DFT results

compound  space group  method  result
Pd3CrH  Pm-3m  r2SCAN  mean net atomic charge of Cr from Bader analysis 0.98 e; mean net atomic charge of Pd from Bader analysis -0.30 e; mean net atomic charge of H from Bader analysis -0.08 e
LuSI  Pmmn  r2SCAN+rVV10  mean net atomic charge of Lu from Bader analysis 1.97 e; mean net atomic charge of S from Bader analysis -1.34 e; mean net atomic charge of I from Bader analysis -0.64 e
LaGaSi  I41md  r2SCAN  mean net atomic charge of La from Bader analysis 1.41 e; mean net atomic charge of Ga from Bader analysis -0.52 e; mean net atomic charge of Si from Bader analysis -0.89 e
Ir2NiSc3  P4/mmm  r2SCAN  mean net atomic charge of Sc from Bader analysis 1.59 e; mean net atomic charge of Ni from Bader analysis -1.32 e; mean net atomic charge of Ir from Bader analysis -1.72 e